crystal	symmetry	case	theory	result
Al₇N₂P₅	I4̄m2	-	SG4	effective mass of electrons 0.24 m_0
LaV₂O₆	C2/m	-1.5% biaxial strain in the (010) plane	PBEsol	maximum distance from V to its first-shell neighbors 1.964 angstrom; strain along the (010) plane normal 0.459 %
Cd₂ScPd₃	P4/mmm	on the lattice of Mg2ScPd3	BEEF-vdW	near-Fermi-level density of states (DOS, window half-width ≈ 0.2 eV) 0.420 states/eV per atom
Ca₂TaCo₄Si₃	P4̄m2	-	MS-B86bl	cell volume per atom 15 Å3/atom